1. Ni7Ge4 (Imm2), (021) surface, no spin: r2SCAN meta-GGA surface formation energy 1.60 J m-2
2. Al3O3N (R-3m, no. 166), (01-12) facet: r2SCAN meta-GGA surface formation energy 1.90 J m-2
3. iron rhodium boride (Fe2RhB2) (P4/mbm, no. 127), (111) facet: r2SCAN meta-GGA surface formation energy 2.27 J m-2
4. CaB2C4 (Amm2), (100) surface: r2SCAN+rVV10 surface formation energy 1.41 J m-2